Calculated properties

Crystal, Symmetry, System, Functional, Remark, Result
Sn₂SeS, "Pmn2₁, No. 31", -, HSE06 + spin-orbit coupling, -, "undoped conductivity over relaxation time (a, 600 K) 0.00061 ×10¹⁸ per Ω m s; undoped conductivity over relaxation time (a, 900 K) 0.027 ×10¹⁸ per Ω m s; undoped conductivity over relaxation time (b, 600 K) 0.00016 ×10¹⁸ per Ω m s; undoped conductivity over relaxation time (b, 900 K) 0.0096 ×10¹⁸ per Ω m s; undoped conductivity over relaxation time (c, 600 K) 0.00047 ×10¹⁸ per Ω m s; undoped conductivity over relaxation time (c, 900 K) 0.020 ×10¹⁸ per Ω m s"
LaBiSnO6, P-31c, at 600 K, r²SCAN, -, lattice thermal conductivity within one 100 nm grain (a) 2.8 W/(m K); lattice thermal conductivity within one 100 nm grain (b) 2.8 W/(m K); lattice thermal conductivity within one 100 nm grain (c) 2.2 W/(m K)
TbCuB₅O₁₀, "Ibam, No. 72", evaluated at temperature T = 300 K, r²SCAN, -, median free path (heat carriers) 16 nm; median speed (heat carriers) 3.0 km/s; median lifetime (heat carriers) 5.2 ps
Pd₃PtS₄, "P4₂/m, No. 84", -, HSE06 + spin-orbit coupling, -, undoped carriers of each sign (600 K) 6.7e+16 per cm³; undoped carriers of each sign (900 K) 1.5e+18 per cm³
Mg₂TeS, "R3m, No. 160", conduction electrons, HSE06 + spin-orbit coupling, -, "highest power factor over relaxation time (with a coefficient of at least 100 microvolt per K, 900 K) 10 ×10¹⁰ W/(m K² s)"
Ba₂ScAlS₅, "Cmc2₁, No. 36", -, r2SCAN+rVV10, -, isochoric specific heat at 298 K 0.402 J/(g K)
Cs₂Li₂TiO₄, "P1̄, No. 2", hole carriers, HSE06 + spin-orbit coupling, "The holes are so heavy that they may hop rather than move in bands, which the calculation assumes", highest power factor over relaxation time (300 K) 7.6 ×10¹⁰ W/(m K² s); highest power factor over relaxation time (600 K) 9.6 ×10¹⁰ W/(m K² s); highest power factor over relaxation time (900 K) 10 ×10¹⁰ W/(m K² s)
AgZnAsS₃, "Cc, No. 9", conduction electrons, r2SCAN + spin-orbit coupling, -, highest power factor over relaxation time (300 K) 18 ×10¹⁰ W/(m K² s); highest power factor over relaxation time (600 K) 40 ×10¹⁰ W/(m K² s); highest power factor over relaxation time (900 K) 51 ×10¹⁰ W/(m K² s)